Simulation summary

## Cs₂TiF₇ (C2/c, No. 15)
r2SCAN results
net spin moment: 0.10 μ_B/atom